Computed values

HSE06 (relaxed in HSE06) run on an O vacancy in amorphous InGaZnO4 (cooled at 3 K/ps), mean over samples (remark: a learned potential made the glass; not checked against measurements; the RPA puts such levels lower in energy; some of its traps are shallow in r2SCAN, and may ionise in a larger cell) finished: depth of the thermodynamic transition level ε(+2/0) below the CBM, using the most stable site for each charge = -0.18 eV